DFT results

[HSE06] HfZrO4 in P21, Ga_Hf defect, alloy with ordered site occupancies (remark: the host's gap may be too narrow; not checked against measurements): transition level above valence band (+1/-1) = 1.22 eV, transition level below conduction band (+1/-1) = 4.52 eV
[r²SCAN+rVV10//rev-vdW-DF2] the reaction TiCl4* → TiCl3* + Cl* on Si-terminated TiSi(210) (axes b < c < a) (remark: the same calculation in rev-vdW-DF2 missed its lab check): activation barrier from the adsorbed reactant = 0.28 eV, energy of the transition state relative to the gas-phase reactant = -2.17 eV
[HSE06] c-BN, v_B defect, charge-state-specific ground-state geometry (remark: not checked against measurements): relaxation volume (charge 0) = 1.3 Å³, slope of the formation energy with tensile biaxial strain in the (001) plane (charge 0) = -53 meV/%, slope of the formation energy with tensile strain under uniaxial stress along [110] (charge 0) = -27 meV/%
[RPBE] nickel diffusion in bulk body-centered cubic tungsten (remark: the same calculation in r2SCAN missed its lab check): migration barrier of the pair of substitutional Ni and a vacancy on W sites = 1.56 eV, migration barrier of the Ni interstitial or interstitialcy = 0.09 eV
[r²SCAN+rVV10] Si(111), with one F on each top Si atom, etch step (*Si)3SiF + FNO(g) → (*Si)2SiF2 + *Si(NO) (FNO breaking the Si-Si back bond), 1.15 nm² cell (remark: not checked against measurements; other bonds change too): reaction energy (from the separated reactants to the product) = -2.94 eV
[r²SCAN+rVV10 on rescaled rev-vdW-DF2 geometries] O substituting for one Ti atom at a depth of 1.3 Å in Al-terminated Al3Ti(110), O moves off-site on relaxation (remark: the same calculation in rev-vdW-DF2 missed its lab check on pure metals; metastable, as the impurity lies lower away from the site): substitution energy (O taken from gaseous H2O minus H2, Ti returned to solid Ti) = 0.95 eV, segregation energy (from the like site 4.0 Å deep, negative if this site is favored) = -0.56 eV
[r²SCAN with HSE06 band edges] ferroelectric LiTaO3, P_i defect (remark: a lower state may be missing): highest stable charge = 5 e, lowest stable charge = -3 e
[binary-encounter-Bethe (BEB) theory on Hartree-Fock orbitals with an ωB97M-V threshold] gaseous Ga(SMe)3, name: tris(methanethiolato)gallium (remark: not checked against measurements): electron-impact ionization rate coefficient (Maxwellian electrons, kT = 2 eV) = 9.3e-16 m³/s, electron-impact ionization rate coefficient (Maxwellian electrons, kT = 3 eV) = 6.5e-15 m³/s, electron-impact ionization rate coefficient (Maxwellian electrons, kT = 5 eV) = 3.7e-14 m³/s, electron-impact ionization rate coefficient (Maxwellian electrons, kT = 10 eV) = 1.7e-13 m³/s
[PBE0-D3(BJ)//ωB97X-D3(BJ)] the gas-phase dissociative electron attachment e⁻ + Mo(allyl) → Mo⁻ + allyl (remark: not checked against measurements): thermochemical threshold energy at 0 K = 1.37 eV
[B2GP-PLYP-D3(BJ)//ωB97X-D3(BJ)] gas-phase dissociative ionization e⁻ + MoCl2(OEt) → MoCl2 + OEt⁺ (rearranged) + 2 e⁻ (remark: not checked against measurements): thermochemical threshold energy at 0 K = 10.29 eV
[PBEsol on HSE06 geometries] InGaZnO4 in P2/m, Al_Zn-N_O, Ga and Zn ordered in rows, charge +1, spin 1/2, on the O site with 2 Ga and 2 Zn at a mean 2.03 Å, about Cs symmetry, nucleus: In with 6 O at 2.15 to 2.23 Å, 3.19 Å from the atom with the most spin: quadrupole coupling eQVzz/h of ¹¹⁵In = 127 MHz, net spin on the atom (in its Voronoi cell) = -0.001 electrons
[r²SCAN ΔSCF] amorphous Ga2O3, O atom (of a hydroxyl; neighbours Ga at 1.85 Å (which has 4 O), Ga at 1.94 Å (5 O); H at 0.969 Å; 0.97 Å from the defect) at interstitial H (charge -1; as a hydroxyl; nearest metals Ga at 2.4 Å, Ga at 2.4 Å, Ga at 2.8 Å, Ga at 3.0 Å and Ga at 3.3 Å) (remark: a learned potential made the glass; metals trap two of the electrons, and in HSE06 such forms are almost never as stable as charge +1; includes a lasting rearrangement of the glass; without the cell's charged background, about 0.2 eV higher per unit of positive charge): core-level O 1s binding-energy shift (relative to its element's mean in the defect-free film) = 1.39 eV
[r²SCAN+rVV10] TiN (100), bare, inhibitor layer of bis(dimethylamino)dimethylsilane (bound by SiMe2(NMe2)2 → SiC4H12N* + C2H6N*), lateral cell area 1.78 nm², 0.6 molecules per square nanometre: fraction of the surface covered by the molecules' van der Waals spheres = 0.36, diameter of the widest opening = 9.0 Å, mean height of the molecules' top atoms above the surface = 4.0 Å
[transition-state theory on RPBE//r²SCAN+rVV10] otherwise H-covered Si(001)-2×1, with one Sn atom just under the site, reaction Si2H6(g) → SiH3* + SiH3* (dissociative adsorption) at the two atoms of one dimer (bare Si and bare Si), 2.36 nm² cell (remark: r2SCAN+rVV10 missed its lab check on barriers): log10 of the rate of crossing the barrier in s⁻¹ (from the gas at 1 Torr, per free site, 400 °C) = -3.2, log10 of the rate of crossing the barrier in s⁻¹ (from the gas at 1 Torr, per free site, 600 °C) = -1.9, log10 of the rate of crossing the barrier in s⁻¹ (from the gas at 1 Torr, per free site, 800 °C) = -1.1, log10 of the rate of crossing the barrier in s⁻¹ (from the gas at 1 Torr, per free site, 1000 °C) = -0.5
[r²SCAN+rVV10] H-terminated 4H-SiC(11-20), reaction H(g) + H* → H2(g) (abstraction by a radical) at a surface Si atom, in-plane supercell area 1.07 nm²: zero-point correction to the reaction energy (from the separated reactants to the separated products) = 0.03 eV
[RPBE//rev-vdW-DF2] dissociation of adsorbed CHNH into adsorbed HCN and H on Ru(10-11): activation barrier from the adsorbed reactant = 1.18 eV
[PBEsol] beta-Si3N4 in P63/m, interstitial La, in the lowest form on its migration path (remark: not checked against measurements): lowest principal value of the elastic dipole (positive if it expands the crystal) (charge +3, Fermi level at the valence band top) = -3.1 eV, middle principal value of the elastic dipole (positive if it expands the crystal) (charge +3, Fermi level at the valence band top) = 19.5 eV, highest principal value of the elastic dipole (positive if it expands the crystal) (charge +3, Fermi level at the valence band top) = 19.5 eV
[PBEsol at r²SCAN's lattice] monoclinic ZrO2 in P21/c, Ti_Zr-O_i, C1-symmetric defect with net charge +2: mean distance from O to 2 O neighbours (for the defect's O) = 1.466 Å
[ωB97X-D3(BJ)] gaseous CrS3⁻, doublet, anion of: chromium trisulfide: Hirshfeld charge on the Cr atom = 0.27 e, Hirshfeld charge on each S atom = -0.42 e, Hirshfeld spin population on the Cr atom = 2.08, Hirshfeld spin population on each S atom = -0.36
[harmonic transition-state theory on r²SCAN+rVV10//rev-vdW-DF2] CH3C(C)(CH2)NH2* fragmentation step giving CH3C(C)NH2* + CH2* on an Co(0001) slab (remark: the same calculation in rev-vdW-DF2 missed its lab check on barriers): log10 of the forward rate constant in s⁻¹ (200 °C) = 8.9, log10 of the forward rate constant in s⁻¹ (300 °C) = 9.7, log10 of the forward rate constant in s⁻¹ (400 °C) = 10.2, log10 of the backward rate constant in s⁻¹ (300 °C, per site at unit coverages) = 7.9
[HSE06 on r²SCAN+rVV10 geometries] polar Pca2₁ phase of HfO2 with 3.12 cat.% Sr and compensating vacancies on 1.56% of O sites, (111) film, in-plane biaxial strain -3%, a single quasi-random Hf31SrO63 configuration, best (lowest) unconstrained path found for reversing P in 32 f.u. (remark: not checked against measurements; the path passes a structure below both polar states): switching barrier = 23.3 meV per formula unit
[r²SCAN on HSE06 geometries] ZrSiO4 in I41/amd, vacancy of O, charge -1, spin 1/2, about Cs symmetry, nucleus: Zr with 7 O at 2.21 to 2.37 Å, with the most spin: net spin on the atom (in its Voronoi cell) = 0.599 electrons
[HSE06 ΔSCF on r²SCAN geometries] amorphous indium zinc oxide with an atomic In:Zn ratio of 5:1, O atom (of a hydroxyl; neighbours In at 2.20 Å (which has 6 O), In at 2.23 Å (6 O), In at 2.29 Å (6 O); H at 0.995 Å; 1.0 Å from the defect) at interstitial H (charge +1; as a hydroxyl; nearest metals In at 2.6 Å, In at 2.7 Å, In at 2.7 Å, In at 2.8 Å and In at 3.0 Å) (remark: a learned potential made the glass; without the cell's charged background, about 0.2 eV higher per unit of positive charge): core-level O 1s binding-energy shift (relative to its element's mean in the defect-free film) = 1.93 eV
[harmonic transition-state theory on r²SCAN+rVV10//rev-vdW-DF2] the reaction CCC* → C2* + C* on Si-terminated ZrSi2(021) (axes c < a < b) (remark: the same calculation in rev-vdW-DF2 missed its lab check on barriers; the surface itself rearranges): log10 of the forward rate constant in s⁻¹ (200 °C) = -2.3, log10 of the forward rate constant in s⁻¹ (300 °C) = 0.4, log10 of the forward rate constant in s⁻¹ (400 °C) = 2.3, log10 of the backward rate constant in s⁻¹ (300 °C, per site at unit coverages) = -1.9